Relaxed structures from a DFT study of these cases:
- (dimethylamino)dimethyl(3,3,3-trifluoropropyl)silane adsorbed on amorphous Al2O3 with 7.2 OH per nm²
- the reaction O-H* + SiMe2(C2H4CF3)(NMe2) → O-SiMe2(C2H4CF3)* + HNMe2 (SiMe2(C2H4CF3)(NMe2) = (dimethylamino)dimethyl(3,3,3-trifluoropropyl)silane) on amorphous Al2O3 with 7.2 OH per nm²
- the reaction SiMe2(C2H4CF3)(NMe2) → SiMe2(C2H4CF3)* + NMe2* (SiMe2(C2H4CF3)(NMe2) = (dimethylamino)dimethyl(3,3,3-trifluoropropyl)silane) on amorphous Al2O3 with 7.2 OH per nm²

They can include metastable forms and reference structures, such as a clean host or a free molecule. Learned potentials proposed many of the starting structures, and made any amorphous part.

A slab (Al36C7F3H30NO61Si), relaxed in r2SCAN+rVV10 with the first 52 atoms held:
139
Lattice="10.3634 0 0 -0.0736 10.699 0 0 0 35" pbc="T T F"
H 0.559 4.656 6
H 9.607 0.713 6.198
H 5.632 10.403 6.731
O 0.467 5.129 6.828
O 9.748 10.666 6.761
H 9.216 6.821 7.071
O 5.081 10.394 7.52
H 5.85 3.325 7.611
H 1.074 0.032 7.696
O 8.667 6.339 7.703
O 9.895 2.857 7.856
O 7.309 9.059 7.923
O 7.394 1.112 8.008
O 5.21 2.731 8.013
O 2.407 3.369 8.13
Al 9.449 4.684 8.081
Al 1.776 5.05 8.104
O 2.843 6.349 8.106
Al 8.641 10.293 8.097
O 1.708 0.529 8.281
Al 1.059 2.227 8.485
Al 5.694 1.061 8.626
O 7.882 4.029 8.639
O 9.609 8.793 8.656
Al 8.473 2.212 8.85
Al 5.698 9.097 8.78
Al 8.071 7.672 8.858
O 3.776 9.044 9.201
Al 3.864 3.176 9.336
O 0.419 4.942 9.326
O 9.387 0.712 9.424
Al 3.141 7.388 9.432
O 4.031 1.361 9.509
O 6.329 7.542 9.528
Al 2.936 10.63 9.5
O 5.972 10.427 9.972
Al 6.879 4.149 10.114
O 0.801 2.328 10.245
O 5.134 4.168 10.174
Al 10.305 8.272 10.16
O 1.593 7.613 10.329
O 9.011 7.104 10.36
O 7.605 2.534 10.503
O 2.728 4.054 10.619
Al 0.226 0.58 10.739
O 4.096 6.629 10.674
Al 0.954 4.024 10.782
O 1.936 10.629 10.955
O 7.274 5.504 11.122
Al 5.875 6.843 11.183
O 9.971 9.604 11.252
Al 4.009 4.947 11.604
Al 5.883 10.124 11.642
Al 8.892 5.933 11.712
O 10.049 4.54 11.955
Al 8.02 1.817 12.087
Al 1.991 7.26 12.076
O 9.744 1.327 12.213
O 6.364 8.455 12.201
O 4.389 10.547 12.501
O 6.882 0.562 12.582
O 2.472 5.641 12.563
O 5.235 5.968 12.615
O 0.268 7.408 12.656
Al 2.555 10.405 12.688
O 4.52 3.559 12.752
Al 10.106 9.116 12.894
O 2.727 8.538 13.05
O 7.659 3.13 13.183
O 2.311 1.433 13.33
O 8.6 5.904 13.531
O 0.876 10.232 13.537
Al 0.394 1.21 13.715
Al 3.504 2.591 13.831
Al 6.023 3.35 13.753
Al 9.631 4.338 13.822
Al 7.066 8.513 13.883
O 8.815 8.607 13.932
Al 5.368 0.246 14.04
O 0.302 2.915 14.343
Al 2.261 5.345 14.307
Al 5.13 6.152 14.315
Al 9.96 7.025 14.447
O 5.095 1.927 14.498
O 0.54 5.493 14.538
H 1.23 3.249 14.656
O 2.654 3.743 14.812
O 3.484 6.573 14.847
O 6.482 7.156 14.814
O 6.638 10.007 14.808
O 9.39 0.935 14.939
O 6.04 4.718 14.894
Al 2.845 8.329 14.913
O 3.886 9.995 14.891
Al 7.632 5.636 15.168
O 0.984 8.059 15.169
O 8.624 4.102 15.388
Al 8.091 10.607 15.694
Al 9.14 2.479 15.93
O 8.885 6.753 15.927
H 3.923 10.049 15.862
H 0.731 8.434 16.029
H 8.597 7.613 16.322
O 7.678 1.439 16.607
O 3.095 8.538 16.69
O 8.555 9.33 16.757
H 5.462 3.714 16.891
H 4.664 1.152 17.1
H 3.498 7.794 17.139
H 9.434 9.319 17.207
O 10.144 2.535 17.333
H 0.359 3.291 17.442
F 6.827 5.874 17.424
F 4.66 6.069 17.422
H 1.577 8.836 17.632
H 5.303 10.286 17.555
C 5.253 0.631 17.86
C 5.55 3.945 17.954
C 5.676 5.43 18.041
H 0.38 6.829 17.957
Si 6.91 1.447 18.099
N 0.66 8.905 18.094
H 7.673 3.726 18.34
H 4.602 3.676 18.426
H 0.947 0.239 18.587
C 6.73 3.236 18.61
C 0.397 7.609 18.72
H 4.674 0.624 18.787
C 0.783 9.972 19.088
H 7.996 10.227 19.12
H 9.778 7.626 19.2
F 5.735 5.901 19.292
C 7.919 0.576 19.382
H 8.894 1.06 19.467
H 1.146 7.347 19.481
H 6.656 3.302 19.699
H 1.651 9.823 19.746
H 10.254 9.997 19.712
H 7.42 0.625 20.354
